Calculated properties

HSE06 hybrid DFT predicts that Sc<sub>4</sub>AlAs<sub>3</sub>Se<sub>3</sub> (Pmm2, no. 25) (remark: doubtful: it includes the strain energy of another functional's geometry) has a formation energy referenced to the Pmm2 phases of Al<sub>5</sub>As<sub>3</sub>Se<sub>3</sub> and Sc<sub>5</sub>As<sub>3</sub>Se<sub>3</sub> of 0.358 meV/atom.